When ordered Sn0.1Si0.9 [No. 160] is calculated with DFT-PBEsol (remark: without LO-TO splitting), the highest phonon wavenumber at q = 0 (without LO–TO splitting) is 492 cm-1.
We ran DFT (LDA) on Ga3PAsSb [No. 8] (remark: doubtful: the gap is so narrow that the bands may be inverted) and found that its direction-averaged hole mass m_h (harmonic mean) is 0.052 m_0.